DFT results

Calculations on a neutral P vacancy (V_P) (site 2 of 2) in beta-KP2SbSe6 (P2_1, #4) (40-atom cell, chemical potentials of the pure elements) with r2SCAN yield a formation energy of 1.84 eV.
With PBEsol, we obtain for neutral interstitial H (H_i) in La3Bi2Te (Immm, #71) (30-atom cell, chemical potentials of the pure elements) a formation energy of 0.07 eV.
With r2SCAN, we obtain for a neutral Cu-on-Mn antisite in MnRh4CuGa2 (P4/mmm) (32-atom cell, from the pure elements) (remark: not the ground state) a formation energy of 1.05 eV.
Calculations on a neutral C interstitial in Ba5InAl5 (P-6m2) (33-atom cell, from the pure elements) with PET-OMat-S (machine-learned potential) yield a formation energy of 1.50 eV.
With LDA, we obtain for a neutral Si vacancy (site 2 of 2) in Cu2Si (P-62m) (27-atom cell, Si-rich) (remark: doubtful: it includes the strain energy of another functional's geometry) a formation energy of -0.01 eV.
With HSE06, we obtain for a neutral Mo vacancy (V_Mo) (site 1 of 3) in Mo4NiCuAl10 (Pmmm, #47) (32-atom cell, chemical potentials of the pure elements) (remark: doubtful: it includes the strain energy of another functional's geometry) a formation energy of 2.01 eV.
With PBEsol, we obtain for a neutral Pt vacancy (V_Pt) in Ru2PtGa3 (P4/mmm, #123) (24-atom cell, chemical potentials of the pure elements) a formation energy of 1.28 eV.
Calculations on a neutral W vacancy in V2W (Fd-3m) (24-atom cell, W-rich) with PBEsol yield a formation energy of 5.82 eV.